1. trigonal YAlN2 (11-20) surface in P3m1, 8.6 Å film: PBEsol mean NN distance 1.980 Å, height difference between the highest and lowest nuclei in the film 7.625 Å, smallest interatomic separation 1.797 Å
2. PbGe in F-43m, (110) surface, 13.6 Å film: PBE mean NN distance 2.783 Å, height difference between the highest and lowest nuclei in the film 12.09 Å, smallest interatomic separation 2.756 Å
3. monoclinic VCo2NiSi2 (010) surface in P21/m, 7.1 Å film: PBEsol mean NN distance 2.259 Å, height difference between the highest and lowest nuclei in the film 5.700 Å, smallest interatomic separation 2.214 Å
4. TaVP2 in Imm2, (100) surface, 9.6 Å film: PBEsol mean NN distance 2.369 Å, height difference between the highest and lowest nuclei in the film 8.250 Å, smallest interatomic separation 2.228 Å
5. anti-Ruddlesden–Popper Ca4Bi2O (100) surface, 7.1 Å film: r²SCAN mean NN distance 2.708 Å, height difference between the highest and lowest nuclei in the film 5.084 Å, smallest interatomic separation 2.304 Å
6. tetragonal Co2Sb (100) surface in P4/nmm, 9.3 Å film: PBEsol mean NN distance 2.442 Å, height difference between the highest and lowest nuclei in the film 7.590 Å, smallest interatomic separation 2.344 Å
7. tetragonal WSi2 in I4/mmm, (001) surface, 3.9 Å film: PBE mean NN distance 2.537 Å, height difference between the highest and lowest nuclei in the film 2.503 Å, smallest interatomic separation 2.503 Å
8. orthorhombic RuZnB4 (110) surface in Pmm2, 9.8 Å film: PBE mean NN distance 1.826 Å, height difference between the highest and lowest nuclei in the film 8.088 Å, smallest interatomic separation 1.621 Å